First-principles data

Br4LiY (P2/m, No. 10), [010] axis strained uniaxially by +2% by rev-vdW-DF2 => energy relative to the unstrained cell 1.383 meV/atom, uniaxial stress, positive in tension 0.763 GPa
Cu9Hg2Ge (P4/mmm) by MACE-MPA-0 (machine-learned potential) => lowest optical phonon at the zone centre (negative if imaginary) 55.19 cm⁻¹
BC3Hf4 (Pm-3m, No. 221) by PBEsol => formation energy -0.87 eV per atom
Cr6Zr7 (R-3m, No. 166) by MACE-MPA-0 (machine-learned potential) => elastic constant C44 28.24 GPa, Poisson's ratio (Hill average) 0.382, longitudinal speed of sound in a polycrystal 4.633 km/s, transverse speed of sound in a polycrystal 2.028 km/s, elastic Debye temperature 260.4 K